According to r²SCAN ΔSCF on r²SCAN+rVV10 geometries, a C atom (in C12H14Hf; bonded to H, 2 C and Hf; one of 8 alike) of the adsorbed product of the step O-Hf(MeCp)2(OMe)* + H → O-Hf(MeCp)2* + MeOH (earlier: Hf(MeCp)2Me(OMe) binds at O-H and loses Me as CH4) on SiO2(101) (α-cristobalite, single SiOH: 4.9 nm⁻²) (adsorption density 0.61 nm⁻²) (remark: not checked against measurements; the product may have lower forms) has a core-level C 1s binding-energy shift (relative to C bonded to H, 2 C and Hf in gaseous Hf(MeCp)2Me(OMe), 1.42, 1.42 and 2.50 Å from its heavy neighbours) of -0.13 eV, an initial-state part of the C 1s shift (relative to C bonded to H, 2 C and Hf in gaseous Hf(MeCp)2Me(OMe), 1.42, 1.42 and 2.50 Å from its heavy neighbours) of 0.45 eV and a final-state (screening) part of the C 1s shift (relative to C bonded to H, 2 C and Hf in gaseous Hf(MeCp)2Me(OMe), 1.42, 1.42 and 2.50 Å from its heavy neighbours) of -0.58 eV.
At the r²SCAN+rVV10 level, a single Si adatom on monolayer MoS2 (remark: functionals disagree on its spin) shows a distance to the nearest S atom (at the easiest hop's saddle) of 2.25 Å, a height above the clean surface's outermost atom (at the easiest hop's saddle) of 1.83 Å, a Bader charge (at the easiest hop's saddle) of 0.74 e and a magnitude of its Hirshfeld spin moment (at the easiest hop's saddle) of 0.22 μB.
At the optB88-vdW//rev-vdW-DF2 level, *AlH2F → *AlH2 + *F over Ru(0001) (remark: the same calculation in rev-vdW-DF2 missed its lab check) shows an activation barrier from the adsorbed reactant of 1.88 eV and an energy of the transition state relative to the gas-phase reactant of -1.47 eV.
At the r2SCAN level, an O atom (bonded to 2 In and 1 Ga at 1.86 to 2.05 Å) in low-density a-InGaZnO4 (ρ = 4.75 g/cm³) (quenched sample no. 7, free of defects) (remark: such values missed their lab check; a learned potential made the glass) shows a quadrupole coupling C_Q of ¹⁷O of 5.59 MHz and a field-gradient asymmetry η of 0.13.
At the ωB97X-D3(BJ) level, gaseous SnH2(NMe2)2⁻ (doublet, anion of: bis(dimethylamido)dihydridotin) (remark: the ion is at best metastable) shows a shortest Sn-H distance (center to ligand) of 1.768 Å, a longest Sn-H distance (center to ligand) of 1.857 Å, a shortest Sn-N distance (center to ligand) of 2.095 Å, a longest Sn-N distance (center to ligand) of 2.203 Å, a H-Sn-H angle of 98 degrees and a smallest H-Sn-N angle of 91 degrees.
According to CCSD(T)//ωB97X-D3(BJ), the gas-phase dissociative ionization e⁻ + SeH(iPr) → Se(iPr)⁺ + H + 2 e⁻ (remark: not checked against measurements) has a thermochemical threshold energy at 0 K of 11.78 eV.
At the harmonic transition-state theory on rev-vdW-DF2 level, the reaction CH2OH* → CHOH* + H* on Si-terminated C49-TiSi2(021) (axes a < c < b) (remark: this method missed its lab check on barriers) shows a log10 of the forward rate constant in s⁻¹ (200 °C) of 3.5, a log10 of the forward rate constant in s⁻¹ (300 °C) of 5.1, a log10 of the forward rate constant in s⁻¹ (400 °C) of 6.3 and a log10 of the backward rate constant in s⁻¹ (300 °C, per site at unit coverages) of 9.5.
At the r²SCAN with semicore states level, the 84 O atoms in amorphous mixed oxide of indium, gallium and zinc in the atomic proportions 1:1:4 (quenched sample no. 4, free of defects) (remark: such values missed their lab check; a learned potential made the glass) shows a mean size of the quadrupole coupling C_Q of ¹⁷O (over all) of 3.07 MHz, a mean size of the quadrupole coupling C_Q of ¹⁷O (over the 23 bonded to 3 metals) of 4.62 MHz and a mean size of the quadrupole coupling C_Q of ¹⁷O (over the 61 bonded to 4 metals) of 2.48 MHz.
According to RPBE ΔSCF on r²SCAN+rVV10 geometries, a surface Mo atom (bonded to 2 O and 10 Mo, and to N of the adsorbate; 1.0 Å below the adsorbate-free surface's top heavy atom) beside the adsorbed product of the step Ti(NMe2)4 → Ti(NMe2)3* + NMe2* on Mo(110), with half a layer of O in threefold hollows (2×1) (coverage 0.89 per nm²) (remark: its lab check passed, but had no case like this; the product may have lower forms) has a core-level Mo 3d5/2 binding energy (from the Fermi level, calibrated to one measured line) of 228.35 eV and a core-level Mo 3d5/2 binding-energy shift (relative to the substrate's own line) of 0.46 eV.
According to LAK on r²SCAN geometries, monoclinic β-Ga2O3 (C2/m) with 8.33% of the Ga atoms replaced by Nb (3.2×10²¹ cm⁻³) (periodically repeated neutral dopants, site with 6 O neighbors and point symmetry m, r2SCAN lattice constants of the pristine host, no SOC) (remark: not checked against measurements; dopant states pin the Fermi level, so the carrier count is an estimate) has a calculated mean energy of the majority-spin impurity band in the gap (above the valence band edge) of 3.46 eV, a calculated bottom of the majority-spin impurity band in the gap (above the valence band edge) of 3.29 eV, a calculated top of the majority-spin impurity band in the gap (above the valence band edge) of 3.56 eV, a filling of the majority-spin impurity band in the gap of 100 %, a share on Nb of the majority-spin impurity band in the gap of 82 % and a share on Nb's neighbors of the majority-spin impurity band in the gap of 9 %.
According to HSE06, HfO2 in the tetragonal P42/nmc phase with 6.25% gadolinium and 6.25% tantalum substitution on the cation sublattice (stress-free, Hf28Gd2Ta2O64 SQS supercell, one configuration) (remark: the same calculation in r2SCAN+rVV10 missed its lab check; the tetragonal cell is distorted, and is tetragonal only on average; functionals disagree widely) has a mean static permittivity (at fixed strain) of 34.7, a lowest principal static permittivity (at fixed strain) of 19.7, a middle principal static permittivity (at fixed strain) of 39.2 and a highest principal static permittivity (at fixed strain) of 45.4.
According to LDA, the polar Pca2₁ phase of Hf0.5Zr0.5O2 with 6.25 cat.% Gd and compensating vacancies on 1.56% of O sites (lattice-matched to the polar phase's (111) plane under -3% biaxial strain, own minimum-energy orientation, cation disorder from a single Hf15Zr15Gd2O63 SQS) (remark: not checked against measurements) has an energy relative to the polar Pca21 film of -1.0 meV per formula unit.